First-principles data

Compound & Symmetry & Method & Result \\
\hline
LaYPS & R3m & rMS-RPBEl & density of states N(E) averaged over approximately EF ± 0.2 eV 0.343 states/eV per atom; ⟨vF⟩ 6.824 10⁵ m/s \\
trigonal ScAgTe2 & P-3m1, No. 164 & TPSSh & calculated Eg (direct) 1.473 eV \\